TiVNi₂SiGe₃ (C2/m) by MACE-MPA-0 (machine-learned potential) (remark: doubtful: the cell and its end members may not have kept one structure) => energy of mixing ΔE_mix (reference states: TiVNi₂Si₄ and TiVNi₂Ge₄, both in space group I4/mmm) 17.32 meV atom⁻¹